Calculated properties

formula  case  theory  remark  result
Ge–F bond cleavage in Ge(OH)₃-F by OH⁻ in aqueous solution  3 additional explicit water molecules, 1 M etchant, associative mechanism  DLPNO-CCSD(T)/CBS//B3LYP-D4 plus ωB97M-V/SMD solvation  this method missed its lab check  Gibbs free energy barrier at 25 °C (largest rise from the reactants or any preceding minimum) 34.0 kJ mol⁻¹; common logarithm of the transition-state theory (TST) rate per bond per second in 1 molar etchant at 25 °C 6.8
non-crystalline HfO₂ with 6.7 surface OH groups per square nanometer  reaction O-H* + MoO2Cl2 → O-MoO2Cl* + HCl at a full inhibitor layer of ethanol (bound by EtOH + OH* → C2H5O* + H2O; 5.9 per nm²), at a gas pressure of 10 Pa, in a 1.19 nm² simulation cell  transition-state theory on rev-vdW-DF2//r²SCAN+rVV10  not checked against measurements; a surface atom is drawn up, over an unknown barrier; from a constrained structure, not a true saddle; one patch of a glass that a learned potential made; the true top may be higher; with estimated vibrations  lg(k/s⁻¹) for the reaction starting from the adsorbed state, 400 °C 4.1
gas-phase dissociative ionization e⁻ + SnH3(OiPr) → SnH2(OiPr)⁺ + H + 2 e⁻  -  r²SCAN-D4//ωB97X-D3(BJ)  not checked against measurements  minimum energy thermochemically required for the reaction at 0 K 10.19 eV
Na_Ta in a-Ru₃₇Ta₃₇N₂₆  arithmetic mean over sites  RPBE on r²SCAN geometries  not checked against measurements; a learned potential made the glass; only 2 sites gave a value; sites were chosen for an easy hop of the host's atom  binding energy with an adjacent tantalum vacancy, positive when binding is favorable -0.38 eV